compound, symmetry, case, theory, C33 [GPa], C44 [GPa], polycrystalline Poisson's ratio ν (Hill average)
COSe, R3m, on the lattice of COS, r2SCAN+D3(BJ), 58.75, 4.11, 0.278